Calculated properties

Crystal, Symmetry, Case, Theory, Remark, Result
anti-Ruddlesden-Popper Ca4Sb2O, I4/mmm, O vacancy, r2SCAN+rVV10 with HSE06 band edges, further charges may be stable, zero phonon line (hole capture at charge 0) 1.00 eV; relaxation energy (hole capture at charge 0) 0.27 eV; mean phonon energy (hole capture at charge 0) 32 meV; lower bound on the Huang Rhys factor (hole capture at charge 0) 8.3; classical barrier to nonradiative capture (hole capture at charge 0) 0.50 eV; emission peak if radiative (hole capture at charge 0) 0.73 eV
Li8PbO6, R-3, N on O's site, r2SCAN with HSE06 band edges, -, emission width at 300 K (hole capture at charge -1) 0.67 eV